Simulation summary

Q: What does r2SCAN give for PbScO2F in P2_1/m?
A: The E_f is -2.90 eV atom⁻¹.

Q: What does PBEsol give for Y2Sc2O in P4/mmm?
A: The E_f is -1.20 eV atom⁻¹.

Task: estimate the r²SCAN+SOC result for LiMg3La2Pd4 in C222.
Answer: E_f -0.64 eV atom⁻¹

Task: estimate the rVV10 result for AuPd2In3 in P4/mmm.
Answer: E_f -0.32 eV atom⁻¹

Q: What does r2SCAN give for BaLaCd2Sn2 in P-3m1 (remark: doubtful: it relaxed to a cell whose proportions differ from the given one's by over 8%)?
A: The E_f is -0.66 eV atom⁻¹.

Q: What does SCAN give for LiHBrI in Pm (remark: doubtful: it includes the strain energy of another functional's geometry)?
A: The E_f is -0.86 eV atom⁻¹.

Task: estimate the MACE-MPA-0 (machine-learned potential) result for Au6TeO6 in R-3.
Answer: E_f -0.29 eV atom⁻¹

Task: estimate the r2SCAN result for Ga3Al4P6Bi in R3m.
Answer: E_f -0.51 eV atom⁻¹

Q: What does PBEsol give for Rb3LiI8 in Cm?
A: The E_f is -1.14 eV atom⁻¹.

Task: estimate the BLYP result for YAg5 in F-43m.
Answer: E_f -0.18 eV atom⁻¹

Task: estimate the r²SCAN+SOC result for Sn2Mg2S3Se in Pmm2.
Answer: E_f -0.80 eV atom⁻¹

Task: estimate the MS-PBEl result for MnPt8 in I4/mmm (remark: doubtful: it includes the strain energy of another functional's geometry).
Answer: E_f -0.22 eV atom⁻¹

Q: What does rev-vdW-DF2 give for Pt2CdCu in P4mm?
A: The E_f is -0.09 eV atom⁻¹.

Q: What does r²SCAN-L give for Hf2NbV5S12 in P1 (remark: doubtful: it includes the strain energy of another functional's geometry)?
A: The E_f is -1.12 eV atom⁻¹.

Q: What does PBEsol give for VWCr2 in Fm-3m?
A: The E_f is -0.06 eV atom⁻¹.

Task: estimate the TPSS result for YAlOSe2 in P4/nmm (remark: doubtful: it includes the strain energy of another functional's geometry).
Answer: E_f -2.01 eV atom⁻¹

Q: What does vdW-DF-C09 give for YPtAl in P-62m?
A: The E_f is -1.15 eV atom⁻¹.

Task: estimate the WC result for BaS in P6_3/mmc (remark: doubtful: it includes the strain energy of another functional's geometry).
Answer: E_f -2.09 eV atom⁻¹
Experiment gives BaS (NaCl type (B1), Fm-3m) a formation enthalpy of -440 kJ/mol (298 K).

Task: estimate the SCAN result for Ca4N2BrI in R-3m.
Answer: E_f -1.58 eV atom⁻¹

Task: estimate the mBEEF result for HgGa4Sb4Te in R3m (remark: doubtful: it includes the strain energy of another functional's geometry).
Answer: E_f -0.20 eV atom⁻¹

Q: What does HSE06 give for Ta2MoB4 in Immm?
A: The E_f is -0.67 eV atom⁻¹.

Q: What does TM give for CdSnO3 in R3c?
A: The E_f is -1.59 eV atom⁻¹.

Q: What does r2SCAN give for Ti5Rh3 in P4/mmm?
A: The E_f is -0.70 eV atom⁻¹.

Q: What does PBEsol give for Mg2Cd4S5Se in Pmm2?
A: The E_f is -0.83 eV atom⁻¹.

Q: What does LDA give for NaBa4B3N6 in Im-3m?
A: The E_f is -1.43 eV atom⁻¹.

Task: estimate the r²SCAN+rVV10 result for Nb6Pt3CuNi2 in C2/m.
Answer: E_f -0.40 eV atom⁻¹

Q: What does AM05 give for ScNiAs in F-43m?
A: The E_f is -1.02 eV atom⁻¹.

Task: estimate the r2SCAN result for Cs3FI2 in P-3m1.
Answer: E_f -2.15 eV atom⁻¹

Task: estimate the PBEsol result for VNbCN in R-3m.
Answer: E_f -0.85 eV atom⁻¹

Task: estimate the r2SCAN result for Sr2N2Cl in C2/c.
Answer: E_f -1.38 eV atom⁻¹

Q: What does LDA give for W2Ru6AlGa3 in I4mm (remark: doubtful: it includes the strain energy of another functional's geometry)?
A: The E_f is -0.30 eV atom⁻¹.

Q: What does RPA@r²SCAN give for Sc2InGa2N5 in C2/m?
A: The E_f is -0.83 eV atom⁻¹.